Crystal	Space group	Case	Functional	E_f [eV]
Sc4Y3N7 (scandium yttrium nitride)	C2/m	neutral Y vacancy (V(Y)) (site 1 of 2), 42-atom cell, μi = μi(pure element)	SevenNet-0+D3(BJ) (machine-learned potential)	6.91